Computed values

Within r2SCAN+rVV10, a Br atom (bonded to Hf; one of 4 alike) of intact adsorbed HfBr4 on dehydrated amorphous SiO2 with strained, exposed Si sites and 1.4 free OH/nm² (coverage 0.69 per nm²) (remark: one small patch, and a learned potential made the glass; the surface is metastable, as it has a lower form; at best metastable, as a reacted form is lower) is found to have a r(Br-Hf) of 2.52 Å and a height above the topmost non-hydrogen atom of the adsorbate-free surface of 1.0 Å.